| formula | symmetry | system | functional | result | expt. |
|---|---|---|---|---|---|
| NbGeSb | #129 | - | PBEsol | lattice constant a 3.698 Å; lattice constant c 8.192 Å; density 8.515 g/cm³; mean distance to the nearest neighbour 2.735 Å; shortest distance from Ge to its first shell of neighbours 2.615 Å; longest distance from Ge to its first shell of neighbours 2.731 Å | - |
| β-Si₃N₄ | #176 | (0001) biaxial strain, ε = -1% | PBE | lattice constant a 7.584 Å; lattice constant c 2.938 Å; density 3.184 g/cm³; mean distance to the nearest neighbour 1.732 Å; shortest distance from Si to its first shell of neighbours 1.729 Å; longest distance from Si to its first shell of neighbours 1.743 Å | unstrained Si3N4 (P63/m): density = 3.2 g/cm³ (ceramic, hot-pressed, >95% Si3N4); unstrained Si3N4 (β, P63/m): a = 7.606, c = 2.909 Å |
| GaAlInN₃ | #8 | - | PBE | lattice constant a 12.12 Å; lattice constant b 3.293 Å; lattice constant c 7.905 Å; density 5.527 g/cm³; mean distance to the nearest neighbour 1.962 Å; β of the conventional cell 105.1 ° | - |
| SnPbSTe | #25 | (001) biaxial strain, ε = -3% | r2SCAN | lattice constant a 4.182 Å; lattice constant b 6.022 Å; lattice constant c 4.821 Å; density 6.641 g/cm³; mean distance to the nearest neighbour 2.869 Å; shortest distance from Pb to its first shell of neighbours 3.030 Å | - |